1. NiBiO₄ in I4₁md, (110) facet, 9.5 Å film: PBEsol WF 6.3 eV
2. Ba₃Ag₂Sn₂ in C2/m, (010) facet, 12.4 Å film: HSE06 WF 2.6 eV